crystal & space group & case & functional & result \\
\hline
B2 PdAl & - & - & PBE & volume 14.7 Å³ per atom \\
CsNiSO4 & Pnma & - & r2SCAN & largest spin moment on one atom 1.000 μB \\
magnesium aluminate spinel & Fd-3m, no. 227 & at 1.5 GPa & PBEsol & computed band gap 5.29 eV \\
HfZrO4 & I-4m2 & - & PBE & formation energy -3.51 eV per atom \\
tetragonal Ti2CoCu intermetallic & P4/mmm, no. 123 & - & optB86b-vdW & density of states within about 0.2 eV of the Fermi level 1.341 states/eV per atom; mean Fermi velocity 2.272 10⁵ m/s; largest spin moment on one atom 0.000 μB \\
monoclinic ZrSiGeO6 & P2, no. 3 & - & MACE-MPA-0 (machine-learned potential) & volume 18.7 Å³ per atom \\
orthorhombic Lu5Fe2C7 (lutetium iron carbide) & Cmmm, no. 65 & - & PBE & largest spin moment on one atom 0.970 μB \\
tetragonal Ni2PCl & P-4m2, no. 115 & - & PET-OMat-S (machine-learned potential) & shear modulus (Hill average) 22.83 GPa; Young's modulus (Hill average) 62.40 GPa; elastic constant C11 110.6 GPa; elastic constant C12 31.95 GPa; elastic constant C13 68.66 GPa; elastic constant C33 205.1 GPa \\